DFT results

| formula | space group | method | net magnetization [μB/atom] |
|---|---|---|---|
| ThBi | Pm-3m | DFT (r2SCAN) | 0.4 |
| VFeCoGa | F-43m, No. 216 | DFT (r2SCAN) | 0.0 |